First-principles data

| Crystal | Space group | Case | Theory | Remark | Result |
|---|---|---|---|---|---|
| a-InGaZnO4 at a low density of 5.24 g/cm³ | - | O atom (bonded to 2 In and 1 Zn; 3.39 Å from the defect) at interstitial H (charge -1; as H on metal; nearest metals In at 1.8 Å, In at 1.9 Å, Zn at 2.8 Å, Zn at 3.0 Å and Zn at 3.3 Å) | HSE06 on r²SCAN geometries | such values missed their lab check; a learned potential made the glass; usually not the lowest form at this charge; includes a lasting rearrangement of the glass | NQCC C_Q for ¹⁷O 5.26 MHz |
| amorphous SiO2 with 4.1 OH per nm² | - | band of the bend of OH bonded to Si (mixed with the Si-O stretch of OH bonded to Si; one mode per cell) at the reacting site after the step O-H* + O-SiCl3* → (O)2SiCl2* + HCl (earlier: SiCl4 binds at O-H and loses Cl as HCl), 1.5 nm² cell | r²SCAN+rVV10 | such values missed their lab check in r2SCAN+rVV10; one small patch, and a learned potential made the glass; the product may have lower forms | vibrational frequency in the harmonic approximation 927 cm-1 |
| O2 as a molecular interstitial in an amorphous oxide with cation composition In:Ga = 2:1 | - | at a site beside a void where it rests at charge 0 as a triplet O2 molecule, with O bonded to Ga at 2.33 Å, and O bonded to In at 2.41 Å, Fermi level at the conduction band minimum, against O2 gas | HISS | a learned potential made the glass; not checked against measurements, and a related check on crystals missed; without dispersion; one site in one model | defect formation energy E^f[X^q] for q = 0 1.78 eV; defect formation energy E^f[X^q] for q = -1 -0.02 eV |
| gas-phase dissociative electron attachment e⁻ + MoO2(acac)2 → MoO(acac)2 + O⁻ | - | acac: acetylacetonato | r²SCAN-D4//ωB97X-D3(BJ) | not checked against measurements | Eth (thermochemical, 0 K) 4.48 eV |
| amorphous Al2O3 with 7.2 OH per nm² | - | reaction Mo(CO)6 → Mo(CO)5* + CO at a full inhibitor layer of trichloro(propyl)silane (bound by Si(nPr)Cl3 + H* → SiC3H7Cl2* + HCl; 2.7 per nm²), 1.11 nm² cell | optB88-vdW//r²SCAN+rVV10 | not checked against measurements; one patch of a glass that a learned potential made; the slab has a lower form | reaction energy from the separated reactants to the adsorbed products 2.15 eV; E(separated products) − E(separated reactants) 2.39 eV |
| amorphous TiO2 film surface with an areal OH density of 4.1/nm² | - | HfCl4 adsorbed on a full inhibitor layer of ethanol (bound by EtOH + OH* → C2H5O* + H2O; 4.1 per nm²), less one molecule per cell,, 1.46 nm² cell, gas at 10 Pa | transition-state theory on r²SCAN+rVV10 | not checked against measurements; one patch of a glass that a learned potential made; with estimated vibrations | log10 of the equilibrium fractional coverage by the intact molecule at 250 °C, ignoring reactions 0.0 |
| SiO2 on the polar faces of 4H-SiC | - | Si atom (bonded to 4 O at 1.61 to 1.63 Å; 4.7 Å into the amorphous SiO2 from the interface at the C face (000-1) of 4H-SiC) in a stack | PBEsol ΔSCF on HSE06 geometries | atoms' shifts narrowly missed their lab check; one small model of the interface; the frozen core made Si's shifts 12% too large in test molecules; includes this model's interface dipole | Si 2p core-electron binding energy shift (ΔCEBE), with the 4H-SiC interior average set to zero 2.65 eV; Si 2p core-level shift in the initial-state approximation with respect to the average line inside the 4H-SiC 1.10 eV; Si 2p final-state shift vs. the mean BE inside the 4H-SiC 1.55 eV |
| β-Si3N4 | P63/m, hexagonal | Ag_i, net spin 0 μB at charge -1 and 1 μB at charge -2 | r2SCAN meta-GGA | one charge is never the lowest (negative U); such energies were too low in their lab check | vertical optical transition energy for electron ionization at q = -2 1.77 eV; vertical emission energy for recombination of a valence band hole with the defect in charge state -2 3.22 eV |
| twin boundary on (032) in C54 TiSi2 | - | with a the shortest axis and c the longest | LDA + Landauer transport | the same calculation in r2SCAN missed its lab check on pure metals' clean boundaries; its magnetic state is unsure | AR_↑ 3.57 fΩ m²; spin-down areal resistance 3.57 fΩ m² |
| amorphous oxide of In and Ga in the atomic ratio 1:2 | - | O atom (bonded to 2 In and 2 Ga; to 1 In and 2 Ga without the defect; 3.17 Å from the defect) at an O vacancy holding one H (charge -1; as H on metal; the missing O was bonded to 4 Ga; nearest metals Ga at 1.7 Å, Ga at 2.0 Å, Ga at 2.2 Å, Ga at 2.2 Å and Ga at 3.3 Å) | r2SCAN meta-GGA | such values missed their lab check; a learned potential made the glass; it may ionize in a larger cell; metals trap two of the electrons, and in HSE06 such forms are almost never as stable as charge +1 | NQCC C_Q for ¹⁷O 4.25 MHz; η (EFG) 0.29 |
| dissociation of cyclic CH(SiH3)CHCHCHCH* into (Cp)* + SiH3* on Co/Si-terminated CoSi(100) | - | - | r²SCAN+rVV10//rev-vdW-DF2 | the same calculation in rev-vdW-DF2 missed its lab check; it probably has a faster way to split; the slab's lower magnetic state isn't used | activation barrier relative to the adsorbed reactant 0.73 eV; ETS relative to the gas-phase reactant -1.68 eV |
| [MoO4]²⁻(aq) + C2H4O3(aq) ⇌ [MoO3(C2H2O3)]²⁻(aq) + H2O | - | ligand, in any protonation state: glycolate | ωB97M-V/SMD//B3LYP-D4 with 12 explicit outer waters | not checked against measurements, and ωB97M-V/SMD's mean absolute error on binding constants is 1.8 log units | log_10 K (25 °C) 3.0; ΔrG⦵(25 °C) -16.9 kJ mol⁻¹ |